Computed values

Crystal, Symmetry, Case, Functional, Result, measured
In4AsTe3, "I4/mmm, #139", face: (0 0 1), "a learned potential, on slabs that it relaxed and DFT didn't", "weighted surface energy ⟨γ⟩ from the Wulff construction (slabs optimised with an ML potential, not with DFT) 0.41 J m⁻²; Wulff area fraction of the main facet family from slabs relaxed with a machine-learning potential but not with DFT 44 %; Wulff shape flatness (MLIP-relaxed slabs, no DFT relaxation) 1; equilibrium morphology elongation (slabs optimised with an ML potential, not with DFT) 1.07; sphericity of the equilibrium crystal shape from slabs relaxed with a machine-learning potential rather than DFT 0.93; proportion of the equilibrium habit covered by {001} faces, based on MLP-relaxed slabs without DFT re-relaxation 14.5 %", -
FeB, Cmcm, -, r2SCAN meta-GGA, net magnetic moment μ 0.96 Bohr magnetons per atom, "FeB (FeB type, Pnma): saturation moment per atom = 0.56 μB (bulk magnetic measurements)"